formula & symmetry & method & result \\
\hline
tetragonal Mg₂GaSn & P4/mmm, No. 123 & DFT (r2SCAN) & density of states at the Fermi energy including spin-orbit interaction 0.35 per eV per atom \\
Ca2Pd5Zn2Bi & P4/mbm & DFT (r2SCAN) & density of states at the Fermi energy including spin-orbit interaction 0.21 per eV per atom \\
BaCuBi & P-6m2 & r2SCAN+rVV10 & density of states at the Fermi energy including spin-orbit interaction 0.14 per eV per atom \\
breithauptite (nickel monoantimonide) & - & DFT (r2SCAN) & density of states at the Fermi energy including spin-orbit interaction 0.43 per eV per atom \\
orthorhombic CaAu₃Al₂ & Pnma, No. 62 & DFT (r2SCAN) & density of states at the Fermi energy including spin-orbit interaction 0.38 per eV per atom \\
orthorhombic NdPtSn & Pnma, No. 62 & DFT (r2SCAN) & density of states at the Fermi energy including spin-orbit interaction 0.53 per eV per atom \\
hexagonal Hf₆MnP₂ & P6̄2m, No. 189 & DFT (r2SCAN) & density of states at the Fermi energy including spin-orbit interaction 0.52 per eV per atom; cohesive energy with SOC 5.83 eV/atom \\
La4SbTeSe2 & Imma & r2SCAN+rVV10 & density of states at the Fermi energy including spin-orbit interaction 0.50 per eV per atom \\
rhombohedral CsAg₂Sb & R3̄m, No. 166 & r2SCAN+rVV10 & density of states at the Fermi energy including spin-orbit interaction 0.14 per eV per atom \\
Ca3Au4Zn4 & Immm & DFT (r2SCAN) & density of states at the Fermi energy including spin-orbit interaction 0.41 per eV per atom \\
Sr2ScPt4Zn3 & P-4m2 & DFT (r2SCAN) & density of states at the Fermi energy including spin-orbit interaction 0.46 per eV per atom \\
tetragonal Nb₅VSb₂ & P4̄m2, No. 115 & DFT (r2SCAN) & density of states at the Fermi energy including spin-orbit interaction 0.37 per eV per atom \\